Simulation summary

Calculations on tantalum on the zirconium site in ZrCuSiAs in No. 129 (1 in 8) with PET-OMAD-S (machine-learned potential) yield a substitution energy of 1.41 eV.

Calculations on bismuth on the germanium site in SnGe₂SiO₈ in No. 5 (1 in 4) with GGA-PBEsol yield a lattice constant a of 7.123 Å, a lattice constant b of 7.116 Å, a lattice constant c of 7.702 Å, a mean distance from the doped site to its 4 nearest neighbours of 2.119 Å and a change in volume per atom of 6.068 %.

With MACE-MPA-0 (machine-learned potential), we obtain for a neutral vanadium vacancy in ScVSi₂S₂ in No. 99 (24-atom cell, from the pure elements) a formation energy of 1.29 eV.

With GFN1-xTB (tight binding), we obtain for Sn₂Si₅C in No. 111 a highest zone-centre vibration of the computed cell of 472.4 cm⁻¹.

With r²SCAN, we obtain for the (110) surface of Ru₂PtNi in No. 47 (4.3 Å film) a work function of 5.31 eV.

With GGA-PBE, we obtain for the (110) surface of RuRhGa₂ in No. 225 (8.5 Å film) a density of states within about 0.2 eV of the Fermi level of 0.577 states/eV per atom.

Calculations on a nanosheet of BN in No. 187 (3 layers) with non-SCC DFTB+LJ (tight binding) yield a mean electron effective mass of 0.54 m_e.

Calculations on RuIr₆ in No. 12 with MACE-MPA-0 (machine-learned potential) yield a lowest optical phonon at the zone centre (negative if imaginary) of 120.5 cm⁻¹.